Simulation summary

atomic N adsorbed on bare cubic TaN(100), distorted, coverage 0.65 per nm²
functional: RPBE
remark: the thin slab distorts; the surface is metastable, as it has a lower form; a bond of the surface opens
shortest bond from adsorbate N to surface Ta: 1.73 Å

NH3 on clean Ta(110), coverage 0.81 × 10¹⁴ cm⁻², molecular state
functional: RPBE
shortest bond from adsorbate N to surface Ta: 2.35 Å